gaseous WFCl5⁻, doublet, anion of: pentachlorofluorotungsten; ωB97X-D3(BJ); zero point energy (ZPE): 0.232 eV; lowest harmonic vibrational frequency: 84 1/cm; highest normal-mode frequency (harmonic): 657 1/cm